Computed values

HSE06 on r²SCAN geometries gives an H atom (neighbours Ga at 1.68 Å (which has 4 O), Ga at 1.70 Å (4 O); nearest O at 2.47 and 2.52 Å) at an O vacancy holding one H (charge 0; as H on metal; the missing O was bonded to 1 In and 2 Ga; nearest metals Ga at 1.6 Å, Ga at 1.7 Å, In at 2.9 Å, Ga at 3.1 Å and Ga at 3.2 Å) in amorphous InGaO_x (In/Ga = 1/2) (remark: a learned potential made the glass; this form is never the stable one in HSE06) a s-projected atomic spin population (PAW sphere) of 0.002 electrons.
LAK on r²SCAN geometries predicts that a Ga atom (neighbours O at 1.81, 1.85, 1.90 and 1.93 Å; nearest metal Zn at 3.09 Å; 4.44 Å from the defect) at an O vacancy (charge +1; the missing O was bonded to 2 Ga and 1 Zn; nearest metals Ga at 1.6 Å, Zn at 2.2 Å, Ga at 2.7 Å, Zn at 2.9 Å and Ga at 3.4 Å) in a-InGaZnO (In:Ga:Zn = 2:1:2) (remark: a learned potential made the glass; this form is never the stable one in HSE06) has a s-projected atomic spin population (PAW sphere) of 0.004 electrons, a p-electron spin moment of the atom within its PAW sphere of 0.004 electrons and a d contribution to the atomic spin moment inside the PAW sphere of 0.002 electrons.
LAK on r²SCAN geometries gives an O atom (neighbours Ga at 1.79 Å (which has 3 O), Zn at 1.97 Å (5 O), Zn at 2.00 Å (5 O); 2.6 Å from the defect) at an O vacancy (charge +1; the missing O was bonded to 1 In, 1 Ga and 2 Zn; nearest metals Ga at 1.9 Å, Zn at 2.0 Å, In at 2.5 Å, Zn at 2.6 Å and Zn at 3.3 Å) in amorphous-phase InGaZnO4 (remark: a learned potential made the glass; it may ionize in a larger cell; this form is never the stable one in HSE06) a s-projected atomic spin population (PAW sphere) of 0.006 electrons and a p-electron spin moment of the atom within its PAW sphere of 0.060 electrons.
HSE06 on r²SCAN geometries predicts that a Zn atom (neighbours O at 1.95, 1.97, 1.99 and 2.05 Å; nearest metal Zn at 3.03 Å; 4.53 Å from the defect) at an O vacancy (charge +1; the missing O was bonded to 2 Ga and 2 Zn; nearest metals Ga at 1.8 Å, Zn at 1.9 Å, Ga at 2.4 Å, Zn at 2.4 Å and Ga at 3.5 Å) in a-InGaZnO (In:Ga:Zn = 1:3:6) (remark: a learned potential made the glass; this form is never the stable one in HSE06) has a s-projected atomic spin population (PAW sphere) of 0.002 electrons, a p-electron spin moment of the atom within its PAW sphere of 0.001 electrons and a d contribution to the atomic spin moment inside the PAW sphere of 0.001 electrons.
LAK on r²SCAN geometries gives an O atom (neighbours Ga at 1.95 Å (which has 4 O), Zn at 1.99 Å (4 O), In at 2.22 Å (4 O), In at 2.27 Å (6 O); 2.79 Å from the defect) at an O vacancy (charge +1; the missing O was bonded to 4 In; nearest metals In at 1.8 Å, In at 2.1 Å, In at 2.2 Å, In at 2.6 Å and In at 3.6 Å) in amorphous In-Ga-Zn oxide (In:Ga:Zn = 4:1:1) (remark: a learned potential made the glass; this form is never the stable one in HSE06) a s-projected atomic spin population (PAW sphere) of 0.007 electrons and a p-electron spin moment of the atom within its PAW sphere of 0.072 electrons.
DFT (r2SCAN) predicts that a Ga atom (neighbours O at 1.79, 1.81 and 1.86 Å; nearest metal Ga at 2.78 Å; 1.91 Å from the defect) at an O vacancy (charge +1; the missing O was bonded to 2 Ga and 1 Zn; nearest metals Ga at 1.9 Å, Zn at 1.9 Å, Ga at 1.9 Å, Ga at 3.1 Å and Ga at 3.3 Å) in a-InGaZnO (In:Ga:Zn = 1:2:1) (remark: a learned potential made the glass; the structure isn't a minimum in HSE06; this form is never the stable one in HSE06) has a s-projected atomic spin population (PAW sphere) of 0.027 electrons, a p-electron spin moment of the atom within its PAW sphere of 0.047 electrons and a d contribution to the atomic spin moment inside the PAW sphere of 0.008 electrons.
DFT (r2SCAN) gives a Zn atom (neighbours O at 1.91, 1.93, 1.94 and 2.03 Å; nearest metal Zn at 2.91 Å; 4.03 Å from the defect) at interstitial H (charge 0; as H on metal; nearest metals Zn at 1.7 Å, Zn at 1.8 Å, Zn at 2.1 Å, Ga at 3.3 Å and Ga at 3.5 Å) in amorphous GaZnO_x (Ga/Zn = 2/1) (remark: a learned potential made the glass; this form is never the stable one in HSE06) a s-projected atomic spin population (PAW sphere) of -0.002 electrons, a p-electron spin moment of the atom within its PAW sphere of -0.002 electrons and a d contribution to the atomic spin moment inside the PAW sphere of 0.010 electrons.
LAK on r²SCAN geometries predicts that a Ga atom (neighbours O at 1.88, 1.89, 1.94, 1.98 and 1.99 Å; nearest metal Ga at 2.80 Å; 2.9 Å from the defect) at interstitial H (charge 0; as H on metal; nearest metals Ga at 2.1 Å, Ga at 2.2 Å, Ga at 2.9 Å, Ga at 2.9 Å and In at 3.1 Å) in amorphous InGaO_x (In/Ga = 1/5) (remark: a learned potential made the glass; the structure isn't a minimum in HSE06; this form is never the stable one in HSE06) has a s-projected atomic spin population (PAW sphere) of -0.002 electrons, a p-electron spin moment of the atom within its PAW sphere of -0.003 electrons and a d contribution to the atomic spin moment inside the PAW sphere of 0.001 electrons.
LAK on r²SCAN geometries gives a Ga atom (neighbours O at 1.81, 1.83 and 1.90 Å; nearest metal Ga at 2.88 Å; 1.77 Å from the defect) with the most spin in its sphere at an O vacancy (charge +1; the missing O was bonded to 1 In and 2 Ga; nearest metals Ga at 1.8 Å, Ga at 1.9 Å, In at 2.3 Å, In at 3.5 Å and Ga at 3.6 Å) in amorphous InGaO_x (In/Ga = 1/1) (remark: a learned potential made the glass; this form is never the stable one in HSE06) a s-projected atomic spin population (PAW sphere) of 0.056 electrons, a p-electron spin moment of the atom within its PAW sphere of 0.078 electrons and a d contribution to the atomic spin moment inside the PAW sphere of 0.012 electrons.
LAK on r²SCAN geometries predicts that an O atom (neighbours In at 2.07 Å (which has 4 O), In at 2.11 Å (5 O), In at 2.26 Å (6 O); 2.43 Å from the defect) at interstitial H (charge 0; as H on metal; nearest metals Ga at 1.9 Å, In at 2.4 Å, In at 2.5 Å, In at 2.6 Å and Ga at 2.9 Å) in a-InGaZnO (In:Ga:Zn = 3:2:1) (remark: a learned potential made the glass; this form is never the stable one in HSE06) has a s-projected atomic spin population (PAW sphere) of 0.003 electrons and a p-electron spin moment of the atom within its PAW sphere of 0.062 electrons.
HSE06 on r²SCAN geometries predicts that a Zn atom (neighbours O at 2.02, 2.06, 2.11 and 2.16 Å; H at 1.76 Å; nearest metal In at 2.98 Å; 1.76 Å from the defect) at an O vacancy holding two H (charge +1; as two H on metals; the missing O was bonded to 1 In and 3 Zn; nearest metals Zn at 1.8 Å, Zn at 2.1 Å, In at 2.1 Å, Zn at 2.6 Å and Zn at 3.5 Å) in amorphous In-Ga-Zn oxide (In:Ga:Zn = 1:1:2) (remark: a learned potential made the glass; this form is never the stable one in HSE06) has a s-projected atomic spin population (PAW sphere) of 0.003 electrons, a p-electron spin moment of the atom within its PAW sphere of 0.012 electrons and a d contribution to the atomic spin moment inside the PAW sphere of 0.028 electrons.
DFT (r2SCAN) gives an H atom (neighbours Ga at 1.77 Å (which has 4 O); nearest O at 1.86 and 2.54 Å) at interstitial H (charge 0; as H on metal; nearest metals Ga at 1.8 Å, Ga at 2.3 Å, Ga at 2.7 Å, Ga at 3.0 Å and Ga at 3.0 Å) in amorphous-phase Ga2O3 (remark: a learned potential made the glass; this form is never the stable one in HSE06) a s-projected atomic spin population (PAW sphere) of 0.233 electrons.